{"formula": "SrRuO4", "sg": "I41/a", "xc": "r2SCAN", "maximum local magnetic moment [μ_B]": 0.80, "magnetization [T]": 0.00, "energy advantage of parallel spin alignment over the best alternative arrangement [meV per magnetic atom]": -7}
{"formula": "LaNi4Rh", "sg": "Cmmm", "xc": "r2SCAN", "maximum local magnetic moment [μ_B]": 0.62, "magnetization [T]": 0.29, "magnitude of the spin polarisation P at the Fermi energy [%]": 52, "energy advantage of parallel spin alignment over the best alternative arrangement [meV per magnetic atom]": 7}